DFT results

GaNiZr₄ (space group I422); r2SCAN; ΔH_f: -0.4 eV per atom
Ba₃Ir₃NiRu₂Sb₆ (space group F222); PBEsol; average DOS within approximately ±0.4 eV of the Fermi level: 0.615 states/eV per atom